| crystal | theory | R(Zr-O_LG) in the reactant, LG = leaving group [Å] | overall Wiberg-Mayer bond order between the leaving ligand and the rest of the complex | compliance-based force constant of the bond that breaks [N/m] | q$_{Bader}$(leaving ligand) in the reactant [e] | vertical bond dissociation energy, electronic energy only [kJ/mol] |
|---|---|---|---|---|---|---|
| the gas-phase reaction Zr(MeCp)2Me(OMe) → Zr(MeCp)2Me + OMe | PBE0-D3(BJ) | 1.939 | 0.98 | 307 | -0.65 | 468 |
| gas-phase reaction Zr(NH2)(OMe)3 → Zr(NH2)(OMe)2 + OMe | PBE0-D3(BJ) | 1.929 | 0.94 | 362 | -0.67 | 493 |
| gas-phase reaction ZrMe(OMe)3 → ZrMe(OMe)2 + OMe | PBE0-D3(BJ) | 1.920 | 0.99 | 380 | -0.65 | 510 |